Compound; Space group; Method; Remark; Result
Ba₃NiTa₂O₉; P3̄m1; GW (G0W0@r2SCAN); -; "calculated minimum vertical gap between the valence and conduction bands 4.64 eV; Z(VBM) 0.70; CBM quasiparticle weight Z 0.80"
Ca₃DyAs₃; Cc; HSE06; 4f levels left out; calculated minimum vertical gap between the valence and conduction bands 1.66 eV
Ac₂PtN₂; I4/mmm; HSE06; -; "calculated minimum vertical gap between the valence and conduction bands 0.39 eV; calculated E_g^SOC 0.35 eV; calculated smallest same-k valence-to-conduction gap with SOC 0.35 eV"
Cs₃NaIrO₄; C2/c; HSE06; -; calculated minimum vertical gap between the valence and conduction bands 2.47 eV
Cs₃BaSr₂Br₉; P3̄m1; HSE06; -; "calculated minimum vertical gap between the valence and conduction bands 5.42 eV; calculated E_g^SOC 5.22 eV; calculated smallest same-k valence-to-conduction gap with SOC 5.31 eV"
RaNbF₆; C2/m; HSE06; -; calculated minimum vertical gap between the valence and conduction bands 2.30 eV
FrCaPS4; P21/m; HSE06; -; "calculated minimum vertical gap between the valence and conduction bands 3.81 eV; calculated E_g^SOC 3.71 eV; calculated smallest same-k valence-to-conduction gap with SOC 3.81 eV"
Tl₂MnScO₆; P1; r2SCAN; -; "calculated minimum vertical gap between the valence and conduction bands 0.29 eV; calculated E_g^SOC 0.18 eV"
Rb₃PrNd₂Te₆; C2/m; HSE06; 4f levels left out; "calculated minimum vertical gap between the valence and conduction bands 2.45 eV; calculated E_g^SOC 1.62 eV; calculated smallest same-k valence-to-conduction gap with SOC 2.33 eV"
Zn₃Fe₄Mo₆O₂₄; P1̄; HSE06; -; calculated minimum vertical gap between the valence and conduction bands 1.65 eV
PdNpCl6; C2/m; HSE06; -; calculated minimum vertical gap between the valence and conduction bands 2.57 eV
Cs2PbCo3F12; P-1; HSE06; -; "calculated minimum vertical gap between the valence and conduction bands 1.43 eV; calculated E_g^SOC 1.43 eV"
CdThV₂O₈; I4̄m2; r2SCAN; -; "calculated minimum vertical gap between the valence and conduction bands 3.48 eV; calculated E_g^SOC 3.49 eV"
C₂₆H₃₆CoN₂O₁₄; P1̄; HSE06; -; calculated minimum vertical gap between the valence and conduction bands 4.52 eV
LiTlPtO₄; Imma; r2SCAN; -; "calculated minimum vertical gap between the valence and conduction bands 1.60 eV; calculated E_g^SOC 1.59 eV"
C₁₇H₁₅BrO₃S; P1̄; HSE06; -; "calculated minimum vertical gap between the valence and conduction bands 4.17 eV; calculated E_g^SOC 4.15 eV"